Calculated properties

[hybrid DFT (HSE06)] ordered Cd0.375Zn0.625S0.75Te0.25 in No. 156, (0001)-plane biaxial strain: +1.6%: volume = 24.7 Å³ per atom
[SevenNet-0 (machine-learned potential)] Bi4La5As in No. 71: volume = 35.4 Å³ per atom
[AM05] AgK5O2Se in No. 123: volume = 28.6 Å³ per atom
[hybrid DFT (HSE06)] Hg3BeS4 in No. 215, (001)-plane biaxial strain: -1.2%: volume = 22.3 Å³ per atom